DFT results

Formula; System; Method; Remark; Result
gas-phase reaction Hf(CH3)2Cp2 + SiH3NHSiH3 → Hf(N(SiH3)2)(CH3)Cp2 + CH4; "second reactant: a molecular model of an imide bridge; surface modeled: silicon nitride"; ωB97X-D3(BJ); -; "distance between the newly bonded Hf and N atoms in the first product 2.09 Å; Mayer bond order (MBO) of the newly formed Hf–N bond in the first product 0.84; Hirshfeld charge q(Hf) in the first product 0.58 e; r(H–C) for the bond formed in the second product 1.10 Å; Mayer bond order of the new H-C bond in the second product 1.00"
gas-phase reaction HfCpCl3 + SiH3NHSiH3 → Hf(N(SiH3)2)Cl3 + CpH; "second reactant: a molecular model of an imide bridge; surface modeled: silicon nitride"; ωB97X-D3(BJ); -; "distance between the newly bonded Hf and N atoms in the first product 2.01 Å; Mayer bond order (MBO) of the newly formed Hf–N bond in the first product 1.04; Hirshfeld charge q(Hf) in the first product 0.66 e; r(H–C) for the bond formed in the second product 1.11 Å; Mayer bond order of the new H-C bond in the second product 0.92"
gas-phase reaction Hf(N(CH3)2)3Cp + Si(NH2)4 → Hf(NHSi(NH2)3)(N(CH3)2)2Cp + HN(CH3)2; "second reactant: a molecular model of an amino group; surface modeled: silicon nitride"; ωB97X-D3(BJ); the new group bends back onto the metal, which a surface may not allow; "distance between the newly bonded Hf and N atoms in the first product 2.14 Å; Mayer bond order (MBO) of the newly formed Hf–N bond in the first product 0.87; Hirshfeld charge q(Hf) in the first product 0.61 e"
gaseous Hf(NCO)2; name: bis(isocyanato)hafnium; ωB97X-D3(BJ); -; "distance from the hafnium centre to a ligand nitrogen atom 2.028 Å; N–Hf–N angle 149 °"
first intermediate in the aqueous cleavage of the Hf-N bond of Hf(NH2)3-NHHf(NH2)3 (a cluster model of a nitrogen-rich nitride of Hf) by H3PO4; "3 further explicit waters, etchant at 1 mol/L, a path on which the metal first binds the new group; at this point: with the bond whole and a new group other than water on the metal"; B3LYP-D4/C-PCM; -; Hf–N(leaving group) distance 2.062 Å
first transition state in the aqueous cleavage of the Hf-N bond of Hf(OH)3-NHHf(OH)3 (a cluster model of the oxidised surface of a nitride of Hf) by HF with H3O⁺; "3 further explicit waters, etchant at 1 mol/L, its parts already together, a path on which the metal first binds the new group; at this point: Hf-F forms"; B3LYP-D4/C-PCM; -; "Hf–N(leaving group) distance 2.273 Å; unsigned wavenumber of the imaginary mode 142 cm⁻¹; d(Hf–F) of the forming bond 2.884 Å; bond angle between the attacking and departing groups 136 °"
gaseous Hf(NMe2)3(hfac); hfac: hexafluoroacetylacetonato; PBE0-D3(BJ); -; "R(Hf-N), central atom-ligand 2.033 Å; shortest Hf-O bond in the coordination sphere of the central atom 2.196 Å; max. Hf-O bond length (central atom to ligand) 2.199 Å; IAO atomic charge at the Hf center 1.44 e; Q_Bader of the central Hf 2.53 e"
gaseous Hf(NMe2)(OH)⁺; doublet, cation of: (dimethylamido)(hydroxo)hafnium; ωB97X-D3(BJ); -; "Hf–N separation 1.943 Å; Hf–O separation 1.854 Å; nitrogen–hafnium–oxygen angle 109 °"
gas-phase conversion of HfCl₄ to Hf(NH₂NH)Cl₃ via protonolysis by N₂H₄ with release of HCl; -; ωB97X-D3(BJ); -; "distance between the newly bonded Hf and N atoms in the first product 2.00 Å; Mayer bond order (MBO) of the newly formed Hf–N bond in the first product 1.42; Hirshfeld charge q(Hf) in the first product 0.63 e; r(H–Cl) for the bond formed in the second product 1.28 Å; Mayer bond order of the new H-Cl bond in the second product 0.99"
product complex of the gas-phase reaction Hf(N(CH3)2)4 + Si(NH2)4 → Hf(NHSi(NH2)3)(N(CH3)2)3 + HN(CH3)2; "singlet; second reactant: a molecular model of an amino group; surface modeled: silicon nitride"; ωB97X-D3(BJ); -; "length of the Hf–N bond that is cleaved in the reaction 2.48 Å; Mayer bond order of the Hf–N bond broken in the reaction 0.30; length of the H–N bond that is cleaved in the reaction 2.77 Å; Mayer bond order of the H–N bond broken in the reaction 0.00; Hf–N distance (bond formed in the reaction) 2.17 Å; bond order (Mayer) of the Hf–N bond formed on going from reactants to products 0.81"
gaseous Hf(NMe2)4(PMe3); -; PBE0-D3(BJ); -; "R(Hf-N), central atom-ligand 2.063 Å; R(Hf-P), central atom-ligand 2.914 Å; IAO atomic charge at the Hf center 1.29 e; Q_Bader of the central Hf 2.45 e"
transition state in the aqueous cleavage of the Hf-N bond of Hf(OH)3-NH2 (a cluster model of the oxidised surface of a nitride of Hf) by OH⁻; "3 further explicit waters, etchant at 1 mol/L, hydrolysis; at this point: Hf-N breaks"; B3LYP-D4/C-PCM; -; "Hf–N(leaving group) distance 3.074 Å; unsigned wavenumber of the imaginary mode 98 cm⁻¹"